Calculated properties

cubic antiperovskite Sr3SnO, (001)-plane biaxial strain: -3% / HSE06 / calculated energy band gap: 0.0 eV
Ga2Mg5Bi (I4/mmm), (001)-plane biaxial strain: +1.6% / WC / calculated energy band gap: 0.0 eV
Cd3MnTe4 (R3m), in the ferromagnetic phase / LDA / magnetization M: 0.6 Bohr magnetons per atom
trirutile Li2TiF6, (100)-plane biaxial strain: +0.8% / HSE12 / calculated energy band gap: 7.3 eV
LuFeGa5 (P4/mmm) / PET-OMat-S (machine-learned potential) / G_VRH: 53.97 GPa / Young's modulus (Voigt–Reuss–Hill average): 134.1 GPa / elastic modulus C11: 157.6 GPa / elastic modulus C12: 40.71 GPa / elastic modulus C13: 54.54 GPa / elastic modulus C33: 166.2 GPa
Ca2Ag (I4/mcm) / HSE06 / electronic DOS in a window of about ±0.2 eV centered on the Fermi energy: 0.567 states/eV per atom
NaAg3HfS4 (P-43m) / r2SCAN / ΔE_f: -0.9 eV/atom
NaHg2GaS4 (Ama2) / GW (G0W0@HSE06) / calculated energy band gap: 1.7 eV
Ti2InN MAX phase / PBEsol+SOC / electronic DOS in a window of about ±0.2 eV centered on the Fermi energy: 0.558 states/eV per atom
C4H4O2 (P21), (001)-plane biaxial strain: +3% / DD-RSH-CAM / calculated energy band gap: 7.6 eV
Sn3PtSSe7 (Cm) / rVV10 / ΔE_f: -0.3 eV/atom
Zn3PbHg2S6 (P1) / HSE06 / ρ: 5.756 g/cm^3 / average nearest-neighbor distance ⟨d_NN⟩: 2.419 Å / unit-cell parameter a: 6.673 Å / lattice parameter b: 7.051 Å / cell parameter along the c axis: 7.050 Å / mean Pb-site bond distance (CN = 4): 2.827 Å